Task: estimate the PBE0-D3(BJ)//ωB97X-D3(BJ) result for BH$_2$⁻ formation through loss of neutral NH$_2$ in DEA to gaseous BH$_2$(NH$_2$) (remark: not checked against measurements; a ground state's spin is unsure).
Answer: thermochemical threshold at 0 K 5.55 eV